Computed values

scalar-relativistic PBE0 predicts that an isolated pair of neutral Li and Be atoms (lowest electronic state found, relative to the separate atoms) (remark: not checked against measurements) has an energy relative to the separated atoms at R = 0.25 Å of 261.6 eV, an energy relative to the separated atoms at R = 0.3 Å of 185.7 eV, an energy relative to the separated atoms at R = 0.35 Å of 134.4 eV, an energy relative to the separated atoms at R = 0.4 Å of 98.85 eV, an energy relative to the separated atoms at R = 0.45 Å of 73.77 eV and an energy relative to the separated atoms at R = 0.5 Å of 55.89 eV.